breaking of the silicon-silicon bond in Si(OH)3-SiH3 (a molecular model of silicon) by HF under aqueous conditions, no further explicit waters, etchant at 1 mol/L, direct path with no adduct; ωB97M-V/SMD//B3LYP-D4 (remark: this method missed its lab check); Eel(reactant complex) − Eel(separated reactants): -28.0 kJ mol⁻¹; electronic energy of the transition state relative to the separated reactants (Si-F forms, Si-Si breaks and H transfer): 131.9 kJ/mol; Eel(product complex) − Eel(separated reactants): -166.4 kJ mol⁻¹
NO_ad → N_ad + O_ad on RhSi(011) (MnP-type, Si-terminated, axes b < a < c); r2SCAN+rVV10//rev-vdW-DF2 (remark: not checked against measurements); ΔrE for separately adsorbed species: -1.20 eV
Co [Fm-3m], Fe on Co's site; DFT-PBEsol (remark: the same calculation in RPBE missed its lab check); principal value of the isotropic elastic dipole tensor, P (positive = expansive): 1.3 eV
amorphous Al2O3 with 7.2 OH per nm², reaction MoCl5 → MoCl4* + Cl* at a full inhibitor layer of butylsilane (bound by SiH3(nBu) + H* → SiC4H11* + H2; 2.7 per nm²), less one molecule per cell,, 1.11 nm² cell, gas at 10 Pa; transition-state theory on HSE06-D3(BJ)//r2SCAN+rVV10 (remark: not checked against measurements; from a constrained structure, not a true saddle; one patch of a glass that a learned potential made; the constraint may raise the top; the slab has a lower form; with estimated vibrations); log10[k(400 °C)/s⁻¹] for the adsorbed precursor state reacting: 8.1
low-density a-InGaZnO4 (ρ = 5.53 g/cm³), Zn atom (bonded to 3 O; to 4 O without the defect; 3.77 Å from the defect) at interstitial H (charge -1; as a hydroxyl; nearest metals Ga at 2.4 Å, Ga at 2.5 Å, Zn at 2.5 Å, Zn at 2.7 Å and In at 2.9 Å); LAK on r2SCAN geometries (remark: such values missed their lab check; a learned potential made the glass; metals trap two of the electrons, and in HSE06 such forms are almost never as stable as charge +1; includes a lasting rearrangement of the glass); nuclear quadrupole coupling constant C_Q of ⁶⁷Zn: 43.9 MHz
gaseous FeOCl2, name: dichlorooxoiron; r2SCAN-D4//ωB97X-D3(BJ) (remark: not checked against measurements); IE_v: 10.35 eV; adiabatic IP (cation undergoes rearrangement): 10.49 eV; vertical electron affinity: 3.23 eV; AEA: 3.54 eV; negative-ion vertical detachment energy: 4.10 eV
Mn substituting for Ru at the Σ3 (111)[1-10] symmetric tilt grain boundary in CsCl-type RuAl, 1.62 solute atoms per nm²; r2SCAN + Landauer transport (remark: this method missed its lab check on pure metals' clean boundaries; what a magnetic solute adds depends strongly on the functional; may not be converged); specific resistance for spin-up electrons: 2.60 fΩ m²; RA of the spin-down channel alone: 3.58 fΩ m²
Ta3N5 in non-crystalline form, reaction Ta-N + HF → Ta-F + H-N of one molecule with one Ta-N bond, bond selected as typical, Ta–N distance 1.91 Å, first shell of 5 N for the attacked Ta and 3 Ta for the leaving N, Ta–N–Ta angles involving the bond 118°, 127°; r2SCAN+rVV10 (remark: a learned potential made the glass; other bonds change too; the molecule splits at another bond first; the attacked bond doesn't fully break); ZPE-corrected minus uncorrected reaction energy (both measured from the free gas and the empty glass): 0.11 eV
amorphous In-Ga-Zn oxide (In:Ga:Zn = 4:1:1), In atom (bonded to 5 O at 1.99 to 2.40 Å), defect-free, quenched sample 2; r2SCAN with semicore states (remark: such values missed their lab check, which had only other elements; a learned potential made the glass); C_Q(¹¹⁵In): 376 MHz
MoO2Cl2 on fluorinated m-HfO2(-111), surface F density 18.3 × 10¹⁴ cm⁻², molecular adsorption, coverage 0.76 nm⁻²; RPA@PBEsol//r2SCAN+rVV10 (remark: not checked against measurements; the surface is metastable, as it has a lower form; a bond of the surface opens); adsorption energy, negative when adsorption is favourable: -0.91 eV
interstitial H near the orthorhombic Hf0.5Zr0.5O2(100)/amorphous SiO2 interface, 4.1 Å into the orthorhombic Hf0.5Zr0.5O2 from interface 1, bonded to 1 O at charge +1, bonded to 1 Hf + 1 Zr at charge -1; DFT-HSE06 (remark: one site in one model; a metastable level; the H stays a proton, with its electrons on the stack's own atoms; this method missed its lab check); defect charge transition energy (+1/0) above the valence band edge of orthorhombic Hf0.5Zr0.5O2: 5.18 eV; transition level below conduction band of orthorhombic Hf0.5Zr0.5O2 (+1/0): 0.39 eV; (+1/0) charge transition level above the a-SiO2 VBM: 5.80 eV; depth of the (+1/0) defect level below the conduction band edge of amorphous SiO2: 1.67 eV; defect charge transition energy (0/-1) above the valence band edge of orthorhombic Hf0.5Zr0.5O2: 2.64 eV; transition level below conduction band of orthorhombic Hf0.5Zr0.5O2 (0/-1): 2.93 eV
PtAl [#198], free-standing (111) slab, 0.84 nm thick,, 12 atomic layers thick, inequivalent surfaces, Pt termination on top, cleaved 0.87 Å above the next Al plane, current in the [10-1] direction at 300 K; PBEsol on rescaled r2SCAN geometries (remark: not checked against measurements); G_ball/W: 3.37 G₀/nm; ballistic conductance per unit cross-sectional area: 0.310 ×10¹⁵ S/m²; ballistic conductance per unit area relative to bulk: 1.53; fraction of bulk conductivity at the same constant scattering time: 0.788
gas-phase reaction BCl2(NH2) → BCl2 + NH2; ωB97M-V//PBE0-D3(BJ) (remark: not checked against measurements); bond strength as the dissociation enthalpy at T = 298 K: 574.8 kJ mol⁻¹; ΔGr at 298 K and 1 bar: 524 kJ mol⁻¹; ΔGr at 500 K and 1 bar: 489 kJ mol⁻¹; ΔGr at 700 K and 1 bar: 455 kJ mol⁻¹
amorphous indium gallium oxide with an atomic In:Ga ratio of 3:1, Ga atom (bonded to 6 O; to 5 O without the defect; 2.59 Å from the defect) at an O vacancy holding two H (charge +2; as one H on metal and a hydroxyl; the missing O was bonded to 3 In; nearest metals In at 1.8 Å, In at 2.2 Å, In at 2.3 Å, In at 3.7 Å and In at 3.7 Å); LAK on r2SCAN geometries (remark: such values missed their lab check; a learned potential made the glass); C_Q(⁷¹Ga): 17.5 MHz
Al(OH)⁺ + O + 2e⁻ channel in electron ionization of gaseous AlO(OH); B2GP-PLYP-D3(BJ)//ωB97X-D3(BJ) (remark: not checked against measurements); 0 K thermochemical threshold energy: 13.25 eV
bare (0001) face of ruthenium, reaction AlMe2(OiPr) → AlMe(OiPr)* + Me* (AlMe2(OiPr) = isopropoxodimethylaluminium) at a full inhibitor layer of butanethiol (bound by BuSH → C4H9S* + ½ H2; 5.7 per nm²), 1.57 nm² supercell; r2SCAN+rVV10 (remark: an unconfirmed saddle; the inhibitors move aside, over an unknown barrier); d(Al–C) of the reacting pair at the TS: 2.69 angstrom; d(Al–Ru) of the reacting pair at the TS: 2.66 angstrom; d(C–Ru) of the reacting pair at the TS: 2.61 angstrom
anatase cell of 8 TiO2 units with 1 Lu and 1 Ta occupying Ti positions, most stable configuration found, fully relaxed cell, P2 symmetry; r2SCAN+rVV10 (remark: not checked against measurements); min(a, b, c): 3.831 angstrom; middle value of the three lattice constants: 3.831 angstrom; longest unit-cell edge: 9.784 angstrom; volume per formula unit: 35.91 Å^3; maximum atomic displacement from ideal positions: 0.19 angstrom
surface reaction Ta(CH3)3Cl2(ads) + AlCl2(ads) → Ta(CH3)3Cl(ads) + AlCl3(ads) on Al-terminated Al3Ta(110); optB88-vdW//rev-vdW-DF2 (remark: the same calculation in rev-vdW-DF2 missed its lab check; an adsorbed state has a lower form, perhaps behind a barrier; the barrier may be too low, as DFT didn't follow the whole path; no saddle, as the path falls straight to the products); top of the proposed energy profile, referenced to the individually adsorbed reactants: 0.30 eV
pentamolybdenum trisilicide [#140], Si-site Cl (ClSi), Si 4a site; LAK + defect scattering theory (remark: not checked against measurements; may not be converged with the cell's size; another form has nearly the same energy); Δρ0,avg/c in the dilute limit: 15.7 μΩ cm per at.%
CH2N adsorbate on the Si termination of TiSi(210) (axis convention b < c < a); RPBE//rev-vdW-DF2 (remark: the same calculation in rev-vdW-DF2 missed its lab check); formation energy referenced to gas-phase CH4, NH3 and H2: 1.51 eV
t-zirconia, Zr-site Mn (MnZr), chemical potentials referenced to the elemental phases; DFT-HSE06 (remark: a hybrid suits this metal reservoir poorly; not checked against measurements); defect formation energy at mid-gap: 5.65 eV; thermodynamically stable charge state at EF = E_VBM + Eg/2: -2 e; defect formation energy ΔHD,q (q = +3, EF = EV): 5.00 eV; defect formation energy ΔHD,q (q = +2, EF = EV): 5.15 eV; defect formation energy ΔHD,q (q = +1, EF = EV): 5.76 eV; defect formation energy ΔHD,q (q = 0, EF = EV): 6.68 eV
wurtzite GaN with Mg on 16.7% of the cation sites and Si on 16.7% of the cation sites, (0001) film at +2% biaxial strain, one quasi-random Ga32Mg8Si8N48 cell, single domain; DFT-PBEsol (remark: not checked against measurements); elastic modulus C11: 288 GPa; elastic modulus C12: 95 GPa; elastic modulus C13: 89 GPa; elastic modulus C33: 300 GPa; elastic modulus C44: 92 GPa
clean (100)-oriented TiN surface, reaction MoOF4 → MoOF3* + F* at a full inhibitor layer of acetylacetone (enol) (bound by Hacac → C5H7O2* + ½ H2; 3.4 per nm²), at a gas pressure of 10 Pa, in a 1.78 nm² simulation cell; transition-state theory on r2SCAN+rVV10 (remark: not checked against measurements; each molecule is taken to wait as the bound ion; its electronic state is in doubt; the adsorbed precursor is ionized, so this holds only at about one per cell; the product can fall back, so it assumes a further step that takes 1 s; with estimated vibrations); log10 of net reaction events per site per second at 250 °C, disregarding competing reactions: -4.8; log10 of net reaction events per site per second at 400 °C, disregarding competing reactions: -4.2; log10 of net reaction events per site per second at 550 °C, disregarding competing reactions: -5.1
the reaction Al(Me-amd)* → Al* + Me-amd* on Al/Ir-terminated IrAl(110), Me-amd: N,N'-dimethylacetamidinate; RPBE//rev-vdW-DF2 (remark: the saddle has no imaginary mode on a rigid slab; DFT didn't follow the whole path); ETS − EIS, with the adsorbed reactant as initial state: 2.00 eV